1. CdTe (F-43m) at a substitutional Sb doping level of 4.5×10²⁰ cm⁻³ (Te-site dopant fraction x = 3.12%), neutral dopants in a periodic supercell, lattice constants fixed at the undoped r2SCAN+rVV10 values, without SOC: TASK on r²SCAN geometries (remark: not checked against measurements) change in energy with doping of the lowest level arising from valence band edge splitting -0.341 eV, spectral weight of the lowest sublevel of the split valence band edge 18 %, change in energy with doping of the next-to-lowest level arising from valence band edge splitting 0.165 eV, SW of the 2nd-lowest VBM sublevel 81 %
2. near-interfacial Al-site In in a heterostructure of amorphous Al<sub>2</sub>O<sub>3</sub> on bixbyite-phase In<sub>2</sub>O<sub>3</sub>(001), layer: amorphous Al<sub>2</sub>O<sub>3</sub>, distance from interface 1: 0.9 Å, bonded atoms: 4 O: r2SCAN (remark: one site in one model; shallow levels aren't counted) stable charge state across the band gap of bixbyite In<sub>2</sub>O<sub>3</sub> 0.00 e